Calculated properties

1. Er₂Zn(SO₄)₂(TeO₃)₂ (#2): r2SCAN shifted to the HSE06 gap long-wavelength refractive index 1.81, high-frequency dielectric constant 3.29, real part of the complex refractive index at 589 nm 1.84, Δn(λ → ∞) 0.082, double refraction for 589 nm light 0.091, νd 46